Formula & Symmetry & System & Method & Remark & E$_{f}$ [eV] \\
\hline
InAl$_{2}$NAs$_{2}$ & I-4m2 & neutral As interstitial, 30-atom simulation cell, with respect to the elemental phases & r²SCAN & - & 0.03 \\
ordered LaGa$_{0.8}$Al$_{0.2}$ & P4/mmm & neutral antisite Ga on the Al sublattice, 40-atom simulation cell, with respect to the elemental phases & HSE & doubtful: it includes the strain energy of another functional's geometry & -0.38 \\